Calculated properties

- KGdS2 (R-3m, rhombohedral), (11-20) facet, film 6.1 angstroms in thickness: hybrid DFT (HSE06) valence band maximum below the vacuum level 4.7 eV
- Sc2RuIr, (110)-oriented slab, approximately 9 Å thick, with Co on the outermost Ir sites: hybrid DFT (HSE06) (remark: doubtful) WF 3.8 eV
- Ba3ScFe2O9 (P-3m1, trigonal), neutral vacant O site (Va_O) (next to 1 Fe), supercell size: 30 atoms: HSE12s total magnetization of the cell 16 μ_B, max. atomic spin moment ms 4.035 μ_B
- BaCaLa (P4/nmm, tetragonal), (100) facet, film 5.9 angstroms in thickness: r2SCAN+SOC (remark: doubtful) mean density of states in a window of roughly ±0.2 eV centred on EF 1.607 states/eV per atom